Simulation summary

[TASK] Li3NdBi2 in P-3m1: density of electronic states g(E) within roughly 0.2 eV on either side of the Fermi level = 1.006 states/eV per atom, electron spin polarization in an energy window around E_F = 83.73 %, maximum site-projected spin moment = 3.243 Bohr magnetons
[GGA-PBEsol] Ca1 Ge2 Rh2 in I4/mmm, #139, neutral germanium vacancy, supercell size: 25 atoms: density of electronic states g(E) within roughly 0.4 eV on either side of the Fermi level = 0.438 states/eV per atom
[GGA-PBEsol] Ir6 Ti6 Y1 Zr5 in Cm, #8, middle dopant pair: density of electronic states g(E) within roughly 0.4 eV on either side of the Fermi level = 0.810 states/eV per atom
[r²SCAN] Ru1 Ta2 W1 in Fm3̄m, #225, neutral tungsten vacancy, supercell size: 32 atoms: average outward displacement of the defect's nearest neighbors = -0.049 Å, maximum change in position of a host atom = 0.049 Å
[r²SCAN] Ge4 Ru3 W1 in R3, #146, neutral tungsten vacancy, supercell size: 32 atoms: density of electronic states g(E) within roughly 0.4 eV on either side of the Fermi level = 0.528 states/eV per atom
[LDA] Ni3AlTe4 in I-42m (remark: doubtful: it includes the strain energy of another functional's geometry): formation energy = -0.13 eV atom⁻¹
[r²SCAN] As1 Ga3 Pt4 Sr2 in C222, #21 (remark: doubtful: the cells may differ in a second way, such as a distortion that only some of them made, so their differences needn't come from the stated change): lattice constant a = 6.021 Å, unit-cell edge length b = 6.598 Å
[r2SCAN+D4] Cd1 Hg5 S6 in P1, #1, neutral mercury-on-sulfur antisite (next to 2 Hg), supercell size: 24 atoms: computed width of the largest electronic gap close to E_F = 0.619 eV, computed highest occupied to lowest unoccupied eigenvalue gap = 0.619 eV
[HSE] Al4Ti3C6 in R-3m, Hf substituting for Ti (site 2 of 2), 1 in 12: density of electronic states g(E) within roughly 0.4 eV on either side of the Fermi level = 0.108 states/eV per atom
[r²SCAN] I2 Mg2 Se1, sulfur-on-selenium substitution in a sheet, 1 out of 7: computed width of the largest electronic gap close to E_F = 3.227 eV, computed highest occupied to lowest unoccupied eigenvalue gap = 3.227 eV
[GGA-PBEsol] Cu1 In1 Sn1 in P4/nmm, #129: formation energy = -0.04 eV atom⁻¹
[HSE] MoPd6Zn in P4/mmm, neutral Zn-on-Mo antisite, 32-atom cell: density of electronic states g(E) within roughly 0.4 eV on either side of the Fermi level = 0.427 states/eV per atom
[HSE] Sc4GeS2 in P21/m, Al substituting for Ge, 1 in 4: density of electronic states g(E) within roughly 0.4 eV on either side of the Fermi level = 0.465 states/eV per atom
[LDA] CrB-type titanium monoboride: density of electronic states g(E) within roughly 0.2 eV on either side of the Fermi level = 0.557 states/eV per atom, avg. Fermi velocity v_F = 3.587 10⁵ m/s
[BEEF-vdW] Lu1 O2 Rb1 in P6₃/mmc, #194: hole effective mass (harmonic mean over directions) = 1.280 mₑ
[r2SCAN+SOC] Al1 Ca1 Ga1 Ir1 in R3m, #160, (112̄0) face, 4.3 Å thick layer: work function Φ = 3.09 eV
[HSE] Bi2 Ca1 In3 in C2/c, #15, (110) face, 11.2 Å thick layer: computed electronic band gap = 0.00 eV
[MS1] Al2 Ir1 Ru3 Ti2 in P4/mmm, #123: density of electronic states g(E) within roughly 0.4 eV on either side of the Fermi level = 0.305 states/eV per atom
[GGA-PBEsol] Cd4 S4 Se1 Sn1 in R3m, #160, (112̄0) face, 5.8 Å thick layer: density of electronic states g(E) within roughly 0.2 eV on either side of the Fermi level = 0.171 states/eV per atom
[LDA] Ba2 Li1 O6 Pt1 in Fm3̄m, #225, palladium-on-platinum substitution, 1 out of 4: density of electronic states g(E) within roughly 0.4 eV on either side of the Fermi level = 0.819 states/eV per atom
[r2SCAN+rVV10] Cs4PdPtNi2H12 in C2/m (remark: doubtful: it includes the strain energy of another functional's geometry): formation energy = -0.26 eV atom⁻¹
[r2SCAN+D3(BJ)] Br1 H2 La1 in C2/m, #12: computed electronic band gap = 2.67 eV
[r²SCAN] BaCaAg2Zn2 in C2/m: lattice constant a = 8.176 Å, unit-cell edge length b = 4.716 Å, lattice parameter c = 7.901 Å
[r²SCAN] In1 Nb15 in Pm3̄m, #221, neutral indium-on-niobium antisite (site 3 of 4), supercell size: 32 atoms: average outward displacement of the defect's nearest neighbors = 0.077 Å, maximum change in position of a host atom = 0.078 Å
[r²SCAN] ScCu8Sn3 in P3m1, neutral H interstitial, 36-atom cell, from the pure elements: formation energy E_f = 0.10 eV
[TM] TiSnPt2Se8 in P-1, Cl substituting for Se (site 4 of 4), 1 in 16: density of electronic states g(E) within roughly 0.4 eV on either side of the Fermi level = 0.256 states/eV per atom
[BEEF-vdW] Ag2 Pd1 Pt1 Rh2 in C2/m, #12: formation energy = 0.11 eV atom⁻¹
[TPSS] Cs5 K1 S6 in Amm2, #38 (remark: doubtful): hole effective mass (harmonic mean over directions) = 3.118 mₑ
[optB88-vdW] Au4In3Sn2Sb in P3m1: density of electronic states g(E) within roughly 0.4 eV on either side of the Fermi level = 0.384 states/eV per atom
[GGA-PBEsol] Au1 Pt1 Ti1 in I4mm, #107, (110) face, 9.4 Å thick layer: work function Φ = 4.82 eV
[rVV10] Bi1 H1 O6 Se2 in Cmc2₁, #36: conduction-band effective mass = 0.86 mₑ
[MACE-MPA-0 (machine-learned potential)] HfNb2B4 in Immm, C substituting for B (9-fold site), 1 in 20: substitution energy E_sub = 1.63 eV